Simulation summary

- Ca2IrLa2 (P4/mmm): DFT (r2SCAN) mean Bader basin volume (Ca) 30.2 Å³, mean Bader basin volume (La) 39.2 Å³, mean Bader basin volume (Ir) 46.4 Å³
- BiSc6Se4 (Cmcm): DFT (r2SCAN) resistivity times mean free path along worst axis 32.3 ×10⁻¹⁶ Ω m²
- Al2OTi6 (P-3m1): DFT (r2SCAN) unscreened plasma energy of free electrons 1.48 eV, least unscreened plasma energy over polarisations 1.25 eV, lowest plasmon 15.95 eV, sunlight absorbed by an opaque piece 44 %, daylight through a 10 nm film 25 %, width of hyperbolic range 0.00 eV
- F4FrI (I4/mcm): DFT (r2SCAN) electron density of states mass 0.94 m_e, effective density of conduction states at 300 K 2.3e+19 per cm³, distance to the next conduction band 0.54 eV, hole mass 34 m_e, hole density of states mass 22 m_e, effective density of valence states at 300 K 2.6e+21 per cm³
- La2LiP3Rh4 (P-4m2): DFT (r2SCAN) electrons per atom (filled shells, La 5d) 2.2, band centre from the Fermi level (filled shells, La 5d) -3.06 eV, electrons per atom (filled shells, La 4f) 0.2, band centre from the Fermi level (filled shells, La 4f) -2.16 eV, electrons per atom (filled shells, Rh 4d) 8.4, band centre from the Fermi level (filled shells, Rh 4d) -3.06 eV
- Fe5PtRh4 (P4/mmm): DFT (r2SCAN) sizes of spin moments (with spin-orbit coupling, Fe) 3.41 μB, sizes of spin moments (with spin-orbit coupling, Rh) 1.08 μB
- As4HfNi4Ti2 (Pm): DFT (r2SCAN) elastic constant (C46) 2.8 GPa
- B6N6H10 (C2/c): r2SCAN+rVV10 electron mass (at 15° from the normal to the ab plane) 0.94 m_e, electron mass (at 15° from a) 2.6 m_e, electron mass (along b) 9.5 m_e
- NiPt4CuGa2 (P4/mmm): DFT (r2SCAN) resistivity times mean free path along worst axis 23.7 ×10⁻¹⁶ Ω m²
- Ba2Br3Cl (Pn-3m): r2SCAN+rVV10 distance to the next valence band 0.00 eV
- Cs3MgCd2Cl9 (P-3m1): r2SCAN+rVV10 field gradient Vzz (Mg) 0.039 ×10²¹ V/m², field gradient's asymmetry (Mg) 0.00, quadrupole coupling size (Mg) 0.189 MHz, highest NQR line (Mg) 0.057 MHz, field gradient Vzz (Cd) -0.131 ×10²¹ V/m², field gradient's asymmetry (Cd) 0.00
- BC9N2Br2Cl5F2 (P-1): r2SCAN+rVV10 nearest neighbours (C–N) 1.34 Å, nearest neighbours (B–F) 1.38 Å, nearest neighbours (C–C) 1.39 Å, nearest neighbours (C–Cl) 1.68 Å, nearest neighbours (C–Br) 1.85 Å
- MgCl2·H2O (Pnma): r2SCAN+rVV10 distance to the next valence band 0.00 eV
- C14H18ClNO3 (P-1): r2SCAN+rVV10 quadrupole coupling size (Cl) 68.1 MHz, highest NQR line (Cl) 34.1 MHz
- Ag2Ge2LaSr (P-3m1): DFT (r2SCAN) permittivity at 633 nm (ε1) 0.31, permittivity at 633 nm (ε2) 16
- MnRh9Sc2 (P4/mmm): DFT (r2SCAN) formation energy -0.5 eV/atom
- B2Rh2Y (I4/mmm): DFT (r2SCAN) mean Bader basin volume (Y) 14.3 Å³, mean Bader basin volume (Rh) 16.4 Å³, mean Bader basin volume (B) 10.8 Å³
- O14Ti11 (P-1): r2SCAN+U magnetic moment 0.0 μB/atom
- CaMgZn2Ga2 (P-3m1): DFT (r2SCAN) (remark: metallic, and in good metals electrons carry most of the heat) bulk over shear modulus 1.50, longitudinal sound speed 4.80 km/s, transverse sound speed 2.85 km/s, mean sound speed 3.16 km/s, Debye temperature 351 K, minimum lattice thermal conductivity 0.81 W/(m K)
- Cl2F6K3W (P-3m1): r2SCAN+U mean Bader charge (K) 0.88 e, mean Bader charge (W) 3.19 e, mean Bader charge (Cl) -0.83 e, mean Bader charge (F) -0.70 e
- BiF6LiZn (P-31c): DFT (r2SCAN) formation energy -2.7 eV/atom
- SrZn2 (I41/amd): DFT (r2SCAN) nearest neighbours (Zn–Zn) 2.55 Å, nearest neighbours (Sr–Zn) 3.35 Å
- Ag4Au4Cu (I4/mmm): DFT (r2SCAN) resistivity times mean free path along worst axis 10.6 ×10⁻¹⁶ Ω m²
- sodium nickel trifluoride (NaNiF3) (Cmcm): hybrid DFT (HSE06) sizes of the largest moments within atomic spheres (Ni) 1.75 μB [experimental value: NaNiF3 (orthorhombic, Pnma): ordered moment 2 μB (for Ni, 4.2 K)]